LiCaBi (Pnma), (100) face, 7.7 Å film
functional: rMS-RPBEl
ionization energy: 3.4 eV

Li₅HF₄ (R-3m), neutral Li vacancy (V_Li) (site 2 of 3), 40-atom cell, from the pure elements
functional: MACE-MPA-0 (machine-learned potential)
formation energy: 2.1 eV

RbMnSe₂ (I-4m2), neutral Mn vacancy (V_Mn), 36-atom cell
functional: DFT-r2SCAN
electronic DOS in a window of about ±0.4 eV centered on the Fermi energy: 0.469 states/eV per atom
spin polarization around the Fermi energy: 97.80 %
net spin magnetisation per cell: 29 μB
maximum local spin moment: 4.168 μB

Hf₂Ge (I4/mcm)
functional: HSE12s
electronic DOS in a window of about ±0.4 eV centered on the Fermi energy: 0.309 states/eV per atom

Cd4Te3Se (Cm)
functional: LAK
remark: doubtful: it includes the strain energy of another functional's geometry
heat of formation: -0.6 eV atom⁻¹

SrMg₂P₂ (P-3m1), (11-20) face, 10.7 Å film
functional: DFT-PBEsol
E_surf: 1.0 J m⁻²

TaMoTe₄ (Pmn2₁), 2D form, 1 layer
functional: HSE06+D3(BJ)
computed electronic band gap: 0.0 eV

CoAl (P3m1)
functional: DFT-HSE06
magnetic moment: 0.8 Bohr magnetons per atom

β′-Mg₉Si₅, Pt replacing Si (Pt_Si) (site 3 of 3), 1 in 10
functional: MACE-MPA-0 (machine-learned potential)
substitution energy: -2.1 eV

MgAl2Se2Te2 (C2)
functional: DFT-r2SCAN
remark: doubtful
hole conductivity effective mass (directional harmonic mean): 0.891 m0

α-digallium tetrabromide, (001) face, 10.0 Å film
functional: SOGGA
computed smallest valence-to-conduction band gap at the same k-point: 3.203 eV

SrAs2Se3S (P1)
functional: DFT-HSE06
heat of formation: -0.7 eV atom⁻¹